Q: What does r2SCAN+rVV10 give for a Ge dangling bond (backed by two Si and one Ge) near the interface of SiO2 on relaxed Si0.5Ge0.5(001) (0.5 Å into the Si0.5Ge0.5 from interface 2, total charge 0, reaction: Ge-H + NH3 → Ge-NH2 + H2) (remark: one path at one site in one model; an end point may not be fully relaxed; not checked against measurements)?
A: The saddle-point energy measured from the neutral passivated site and a gas-phase NH3 molecule at infinite separation is 1.19 eV and the final-state energy minus the summed energies of the separate neutral passivated site and gas-phase NH3 molecule is 0.93 eV.